| Formula | System | Theory | Remark | Theoretical intrinsic coercivity from the steepest slope of the polarization-reversal path, forward [MV/cm] | Ideal coercive field from the steepest point of the switching energy profile, backward [MV/cm] |
|---|---|---|---|---|---|
| vacancy-compensated Zn-doped wurtzite GaN (Zn on 12.5% of cation sites, vacancies on 4.17% of N sites) | zero stress, one Ga<sub>42</sub>Zn<sub>6</sub>N<sub>46</sub> SQS supercell, coherent switching path through the planar layered-hexagonal structure | DFT (PBEsol) | the same calculation in r2SCAN+rVV10 missed its lab check; real films switch at far lower fields | 40.2 | 38.3 |
| Gd-doped wurtzite GaN with Gd on 16.7% of cation sites | Ga<sub>40</sub>Gd<sub>8</sub>N<sub>48</sub> SQS (one configuration), (0001) film strained biaxially by +1%, homogeneous +P to -P or reverse switching through the layered hexagonal structure | DFT (LDA) | the same calculation in r2SCAN+rVV10 missed its lab check; real films switch at far lower fields | 34.6 | 34.8 |
| Pca2₁ HfO<sub>2</sub> | film orientation (111), biaxial strain -2%, switching mode uniform, path with polar and spacer layers exchanged | DFT (LDA) | the same calculation in r2SCAN+rVV10 missed its lab check; real films switch at far lower fields | 16.0 | 16.0 |
| Sc-doped wurtzite AlN with Sc on 16.7% of cation sites | Al<sub>40</sub>Sc<sub>8</sub>N<sub>48</sub> SQS (one configuration), (0001) film strained biaxially by -3%, homogeneous +P to -P or reverse switching through the layered hexagonal structure | DFT (PBEsol) | the same calculation in r2SCAN+rVV10 missed its lab check; real films switch at far lower fields | 41.5 | 41.8 |
| polar orthorhombic (Pca21) Hf<sub>0.5</sub>Zr<sub>0.5</sub>O<sub>2</sub> with Mg on 3.12% of the cation sites and compensating vacancies on 1.56% of the O sites | Zr<sub>16</sub>Hf<sub>15</sub>MgO<sub>63</sub> SQS (one configuration), (111) film strained biaxially by +2%, collective polarization reversal, anions crossing the cation planes, Pbcm-mediated | DFT (LDA) | the same calculation in r2SCAN+rVV10 missed its lab check; real films switch at far lower fields | 18.6 | 17.2 |
| polar orthorhombic (Pca21) Hf<sub>0.5</sub>Zr<sub>0.5</sub>O<sub>2</sub> with Co on 3.12% of the cation sites and compensating vacancies on 1.56% of the O sites | 0 GPa, one Zr<sub>16</sub>Hf<sub>15</sub>CoO<sub>63</sub> quasirandom supercell, spatially uniform +P to −P switching, cross-plane oxygen motion through Pbcm | DFT (PBEsol) | the same calculation in r2SCAN+rVV10 missed its lab check; real films switch at far lower fields | 15.6 | 15.6 |
| polar orthorhombic (Pca21) HfO<sub>2</sub> with Mg on 3.12% of the cation sites and compensating vacancies on 1.56% of the O sites | Hf<sub>31</sub>MgO<sub>63</sub> SQS (one configuration), (001) film strained biaxially by -1%, collective polarization reversal, anions crossing the cation planes, Pbcm-mediated | DFT (PBEsol) | the same calculation in r2SCAN+rVV10 missed its lab check; real films switch at far lower fields | 19.6 | 19.7 |
| polar orthorhombic (Pca21) ZrO<sub>2</sub> with Y on 6.25% of the cation sites and compensating vacancies on 1.56% of the O sites | (001) film, -1% biaxial strain, Zr<sub>30</sub>Y<sub>2</sub>O<sub>63</sub> SQS cell, homogeneous polarization switching with polar and spacer layers interchanged | DFT (PBEsol) | the same calculation in r2SCAN+rVV10 missed its lab check; real films switch at far lower fields | 7.3 | 5.0 |
| polar orthorhombic (Pca21) ZrO2 with Co on 3.12% of the cation sites and compensating vacancies on 1.56% of the O sites | stress-free, one quasi-random Zr31CoO63 cell, uniform polarization reversal with oxygen crossing the cation planes, through Pbcm | DFT (PBEsol) | the same calculation in r2SCAN+rVV10 missed its lab check; real films switch at far lower fields | 13.8 | 13.8 |
| La-doped wurtzite AlN with La on 16.7% of cation sites | zero stress, one Al<sub>40</sub>La<sub>8</sub>N<sub>48</sub> SQS supercell, coherent switching path through the planar layered-hexagonal structure | DFT (LDA) | the same calculation in r2SCAN+rVV10 missed its lab check; real films switch at far lower fields | 35.6 | 32.4 |
| polar orthorhombic (Pca21) HfO<sub>2</sub> with Al on 6.25% of the cation sites and compensating vacancies on 1.56% of the O sites | (111) film, -2% biaxial strain, Hf<sub>30</sub>Al<sub>2</sub>O<sub>63</sub> SQS cell, homogeneous polarization switching with polar and spacer layers interchanged | DFT (LDA) | the same calculation in r2SCAN+rVV10 missed its lab check; the polar phase is strongly distorted; the saddle didn't fully converge; real films switch at far lower fields | 4.4 | 5.6 |
| Ge-substituted wurtzite Al<sub>0.67</sub>Sc<sub>0.33</sub>N (cation-site fraction 12.5%) with compensating cation vacancies (cation-site fraction 4.17%) | zero stress, one Al<sub>24</sub>Sc<sub>16</sub>Ge<sub>6</sub>N<sub>48</sub> SQS supercell, coherent switching path through the planar layered-hexagonal structure | r²SCAN+rVV10 | this method missed its lab check; real films switch at far lower fields | 15.2 | 15.4 |